Calculated properties

Within DFT (PBEsol), AlHfZn (I4mm) (in the MgHfZn lattice) is found to have a resistivity from phonons at 300 K (in the basal plane) of 28.20 μΩ cm, a resistivity from phonons at 300 K (along c) of 42.70 μΩ cm, an electron-phonon coupling constant λ of 0.651 and an electrons' mean free path at 300 K of 4.072 nm. Ta2CuAgAl2 (C2/m) was studied in EAM (force field) (remark: doubtful: it relaxed to a cell whose proportions differ from the given one's by over 8%), where its volume equals 16 Å³/atom.